| crystal | space group | method | result |
|---|---|---|---|
| orthorhombic NaLiLu2F8 (sodium lithium lutetium fluoride) | Cmcm | r²SCAN | electron effective mass along [001] 0.56 m_e; electron effective mass along the b axis 0.60 m_e; a-axis electron effective mass 0.64 m_e |
| monoclinic NaTlMnCl4 (sodium thallium manganese chloride) | P21/m | r2SCAN+U+rVV10 | electron mass 3° off the ab-plane normal 0.89 m_e; electron effective mass along the b axis 1.5 m_e; electron effective mass at 3° from the a axis 2.3 m_e |
| orthorhombic MgCaBaAsP | Cmc21 | r2SCAN+rVV10 | a-axis electron effective mass 0.18 m_e; electron effective mass along [001] 0.73 m_e; electron effective mass along the b axis 1.0 m_e |
| triclinic LaCuW2O8 (lanthanum copper tungsten oxide) | P-1 | r²SCAN | m_e* at 10° from [1−10] 2.1 m_e; electron mass 18° off the ab-plane normal 5.5 m_e; m_e* at 8° from [11−1] 14 m_e |
| monoclinic LiCaBr3 (lithium calcium bromide) | P21/m | r2SCAN+rVV10 | electron effective mass along the b axis 0.49 m_e; m_e* at 7° from [10−1] 1.1 m_e; electron effective mass at 26° from the normal to the bc plane 2.8 m_e |
| orthorhombic BiNbO4 (bismuth niobium oxide) | Pnna | r²SCAN | electron effective mass along the b axis 1.1 m_e; a-axis electron effective mass 1.6 m_e; electron effective mass along [001] 2.1 m_e |
| trigonal RbInHfF6 (rubidium indium hafnium fluoride) | P-31c | r²SCAN | electron eff. mass (ab plane) 3.2 m_e; electron effective mass along [001] 0.26 m_e |
| orthorhombic RbMgPO4·6H2O | Pmn21 | r2SCAN+rVV10 | a-axis electron effective mass 0.49 m_e; electron effective mass along [001] 0.50 m_e; electron effective mass along the b axis 0.51 m_e |
| CsVF6 | R-3m | r²SCAN | electron eff. mass (ab plane) 18 m_e; electron effective mass along [001] 39 m_e |
| Ba2Zr6PCl17 | I4/m | r2SCAN+rVV10 | electron eff. mass (ab plane) 18 m_e; electron effective mass along [001] 36 m_e |
| La3AlS6 | Cmc21 | r2SCAN+rVV10 | a-axis electron effective mass 0.54 m_e; electron effective mass along the b axis 2.0 m_e; electron effective mass along [001] 3.7 m_e |
| monoclinic ZnBeTe2 (zinc beryllium telluride) | Cm | r2SCAN+rVV10 | effective mass m_n* for electrons 4° away from the c axis 0.27 m_e; electron effective mass along the b axis 0.52 m_e; electron effective mass at 4° from the normal to the bc plane 0.90 m_e |
| monoclinic CaYAgS3 (calcium yttrium silver sulfide) | C2/m | r²SCAN | electron effective mass along the b axis 0.35 m_e; electron effective mass along [001] 0.35 m_e; effective mass of electrons normal to the (100) plane 1.1 m_e |
| triclinic BaBS3 | P1 | r2SCAN+rVV10 | m_e* at 20° from [1−1−1] 0.92 m_e; m_e* at 12° from [11−1] 1.4 m_e; electron effective mass at 27° from the a axis 1.9 m_e |
| BaAgAuS2 | Cmme | r²SCAN | electron effective mass along the b axis 0.25 m_e; electron effective mass along [001] 1.2 m_e; a-axis electron effective mass 1.3 m_e |
| orthorhombic Tb2HfS5 (terbium hafnium sulfide) | Pnma | r²SCAN | electron effective mass along the b axis 0.48 m_e; electron effective mass along [001] 0.81 m_e; a-axis electron effective mass 0.99 m_e |
| Na3PaNb2N6 | C2/m | r²SCAN | electron effective mass along the b axis 0.34 m_e; m_e* at 15° from [101] 1.4 m_e; effective mass m_n* for electrons 25° away from the c axis 11 m_e |
| monoclinic BaFe4InO7 (barium iron indium oxide) | P21 | r2SCAN+U | electron mass 11° off the ab-plane normal 0.39 m_e; electron effective mass along the b axis 0.40 m_e; electron effective mass at 11° from the a axis 0.42 m_e |
| tetragonal MgV2O4 (magnesium vanadium oxide) | I41/a | r2SCAN+U | electron eff. mass (ab plane) 13 m_e; electron effective mass along [001] 9.6 m_e |
| trigonal MgSr3Si2O8 | P-3m1 | r²SCAN | electron eff. mass (ab plane) 0.41 m_e; electron effective mass along [001] 0.48 m_e |
| KAu(SO4)2 | C2/c | r²SCAN | electron effective mass along [001] 2.4 m_e; effective mass of electrons normal to the (100) plane 32 m_e |
| tetragonal Ti2NaSbO6 | P4mm | r²SCAN | electron eff. mass (ab plane) 0.95 m_e |
| orthorhombic Na2CrO4 (sodium chromium oxide) | Cmcm | r²SCAN | electron effective mass along [001] 3.3 m_e; a-axis electron effective mass 5.0 m_e; electron effective mass along the b axis 5.5 m_e |
| tetragonal FeCu2GeS4 | I-4 | r²SCAN | electron eff. mass (ab plane) 4.9 m_e; electron effective mass along [001] 1.5 m_e |